1. ramsdellite TiO2 (Pnma): mBJ calculated energy band gap 3.54 eV; vs experiment: TiO2 (phase not stated): band gap = 3.1 eV (approximate)
2. Sc3GaN4 (I4/mmm), at 7.5 GPa: PET-OMat-S+D3(BJ) (machine-learned potential) softest optical mode frequency at q = 0 (negative if unstable) 130.3 cm-1
3. rhombohedral In₄As₃Sb (#160): LDA (remark: without LO-TO splitting) highest Γ-point phonon frequency 220 cm-1
4. tetragonal AuCo₂Hf (#123): HSE06 calculated energy band gap 0.00 eV
5. tetragonal Ga₂LiRbS₄ (#82), biaxially strained by +3% in the (100) plane: PBEsol softest optical mode frequency at q = 0 (negative if unstable) 41.96 cm-1
6. tetragonal Cu₂BaAsP (#107): rSCAN calculated energy band gap 0.00 eV
7. orthorhombic AlAgO₂ (#33), +1.5% uniaxial strain parallel to [001]: SCAN0 calculated energy band gap 3.38 eV; vs experiment: unstrained AlAgO2 (orthorhombic β, Pna21): band gap = 2.95 eV
8. hexagonal AuSrSi (#187): HSEsol mean atomic volume 23.9 Å^3/atom
9. HfZrPtS6 (P3m1): r2SCAN+D3(BJ) mean atomic volume 21.2 Å^3/atom
10. rhombohedral Pd₃Pt₅ (#166): PET-MAD-S 1.6 (machine-learned potential) (remark: without LO-TO splitting) highest Γ-point phonon frequency 220 cm-1
11. TiTaIr2 (Pm), on the lattice of ZrTaIr2: WC N(E) within ~0.2 eV of EF 0.726 states/eV per atom, mean Fermi speed 3.221 10⁵ m/s
12. L10 NiFe (P4/mmm), +2.4% shear strain between [001] and [100]: r2SCAN (remark: without LO-TO splitting) highest Γ-point phonon frequency 309 cm-1
13. rhombohedral CuSn (#166): LDA N(E) within ~0.2 eV of EF 0.352 states/eV per atom, mean Fermi speed 12.84 10⁵ m/s, ΔE relative to P63/mmc 208.2 meV per atom
14. orthorhombic InS (Pnnm): PET-OMAD-S (machine-learned potential) G_VRH 19.88 GPa, E_VRH 49.34 GPa, Voigt-Reuss-Hill Poisson ratio ν_VRH 0.241, polycrystalline longitudinal elastic wave velocity vl 3.320 km/s, aggregate shear-wave velocity VS 1.939 km/s, Debye temperature (elastic) 224.9 K
15. Ca2AuGa3 (Cm): PBEsol polycrystalline longitudinal elastic wave velocity vl 4.160 km/s, aggregate shear-wave velocity VS 2.380 km/s, Debye temperature (elastic) 287.0 K
16. monoclinic CaMgBa₂Se₄ (#10): r2SCAN mean atomic volume 29.6 Å^3/atom